First-principles data

N2SiTi3 (space group P63/mmc, No. 194), Al on the Si site, sublattice concentration 1/8; DFT (PBEsol); substitution energy: 0.23 eV
wurtzite magnesium telluride, Y on the Mg site, sublattice concentration 1/24; r2SCAN+D3(BJ); substitution energy: 0.82 eV